{"formula": "orthorhombic Au8In2Al3", "sg": "Cmmm", "xc": "DFT-r2SCAN", "R at λ = 450 nm [%]": 78, "R at λ = 550 nm [%]": 78, "R at λ = 633 nm [%]": 80, "R at λ = 650 nm [%]": 80}